## monoclinic CeHfF₇ in P2₁, #4
r2SCAN+rVV10 results
theoretical electronic band gap: 1.1 eV

## tetragonal aluminum orthoarsenate in I4̄, #82
diffusion Monte Carlo on cohesion (with LDA's fixed nodes) results
diffusion Monte Carlo cohesive energy: 5.18 eV/atom

## monoclinic Ba₂MnO₃ in C2/c, #15
r2SCAN results
density ρ: 6.00 g/cc
ΔE vs. competing phases: -11 meV/atom
cohesive energy of the solid: 5.19 eV/atom

## RbZnCl3 in Cmc21
r2SCAN+rVV10 results
formation energy from the elements: -1.8 eV/atom

## hexagonal NaHgSb in P6₃mc, #186
r2SCAN results
net magnetic moment μ: 0.0 μB per atom

## LiMgPdSn-type VFeCoAl
r2SCAN results
remark: not an altermagnet
current spin polarization P (maximized over direction): 0.00 %
largest altermagnetic band splitting: 0.00 eV
average altermagnetic spin splitting: 0.000 eV

## alpha-trisilicon tetranitride(213̄1) surface
r2SCAN results
remark: may be polar
surface energy γ: 3.0 J m-2
measured: Si3N4 (phase not stated): mean surface energy = 1.8 J/m² (clean powder surface)

## rhombohedral Mg₃IrO₆ in R3̄, #148
r2SCAN results
atomic volume: 11 Å³/atom

## orthorhombic Y₃CdN in Imma, #74
r2SCAN results
formation energy from the elements: -1.0 eV/atom

## Ti3W2MoB4 in Amm2
r2SCAN results
atomic volume: 11 Å³/atom

## monoclinic Sr₉Cu₂Cd₄O₁₄ in C2/m, #12
HSE06 results
net magnetic moment μ: 0.0 μB per atom

## tetragonal LiZn₂InSe₄ in I4̄2m, #121
r2SCAN+rVV10 results
formation energy from the elements: -0.9 eV/atom

## CdZn2O3 in Cc
r2SCANh results
theoretical electronic band gap: 1.4 eV

## orthorhombic Mn₅FeIr₆ in Cmmm, #65
r2SCAN results
formation energy from the elements: -0.4 eV/atom

## CaAg2Te2 in P-3m1
r2SCAN+rVV10 results
bulk modulus B0: 49 GPa

## tetragonal La₂Pt in P4/mmm, #123
r2SCAN results
bulk modulus B0: 56 GPa

## beta-indium(II) selenide(0001) surface
r2SCAN+rVV10 results
ionisation energy: 5.9 eV

## half-Heusler ZrPdPb
the RPA on a second structure type (on r2SCAN's orbitals) results
relative energy of the ZrBeSi-type phase in the random-phase approximation: 111 meV/atom
absolute RPA energy difference relative to the ZrBeSi-type structure: 111 meV/atom

## chalcopyrite cadmium silicon diphosphide(102) surface
r2SCAN+rVV10 results
surface energy γ: 1.0 J m-2

## cubic CaTh₃N₄(110) surface in Pm3̄m, #221
r2SCAN+rVV10 results
work function: 2.4 eV

## orthorhombic Mn₂Fe₃Al₃ in Immm, #71
r2SCAN results
net magnetic moment μ: 0.0 μB per atom

## tetragonal TlCu₄S₃(103) surface in P4/mmm, #123
r2SCAN results
remark: perhaps lowered by a distortion
surface energy γ: 0.2 J m-2

## orthorhombic dimanganese boride
r2SCAN results
density ρ: 7.29 g/cc
ΔE vs. competing phases: 37 meV/atom
cohesive energy of the solid: 4.49 eV/atom
DOS at the Fermi level: 0.22 per eV per atom
measured: density = 7.19 g/cm³ (orthorhombic, FeCrB type, single crystal, X-ray diffraction)

## monoclinic gadolinium metaborate in C2/c, #15
r2SCAN results
formation energy from the elements: -2.9 eV/atom

## trigonal SrBi₂O₆ in P3̄1m, #162
r2SCAN results
bulk modulus B0: 83 GPa

## cubic Cu₂CoO₄ in Fd3̄m, #227
r2SCAN results
density ρ: 6.00 g/cc
ΔE vs. competing phases: 78 meV/atom
cohesive energy of the solid: 4.26 eV/atom

## monoclinic NaScTiO₄ in P2₁, #4, no spin
r2SCAN results
atomic volume: 11 Å³/atom

## tetragonal barium calcium tungsten oxide(110) surface in I4/m, #87
r2SCAN results
surface energy γ: 1.1 J m-2

## hexagonal V₂GaC in P6₃/mmc, #194
PBEsol results
net magnetic moment μ: 0.0 μB per atom

## hexagonal BaAgP in P6₃/mmc, #194
r2SCAN results
net magnetic moment μ: 0.0 μB per atom

## Cu9S5 in R-3m, (01-15) surface
r2SCAN results
work function: 4.9 eV

## cubic Co₃SnB in Pm3̄m, #221
r2SCAN results
largest atom-resolved magnetic moment: 1.01 μB
μ0M: 0.57 T
abs(P(EF)): 14 %
lowest energy among non-FM spin configurations, referenced to FM: 18 meV per magnetic atom